Computed values

| crystal | case | theory | remark | energy of the segregated solute minus that of the solute on a substitutional site in bulk CuAl2 [eV] |
|---|---|---|---|---|
| Cl substituting for Al at the Σ5 (310)[001] symmetric tilt grain boundary in θ-CuAl2 | segregation site: most open Al, boundary area per solute atom = 0.91 nm² | r2SCAN | not checked against measurements | -1.30 |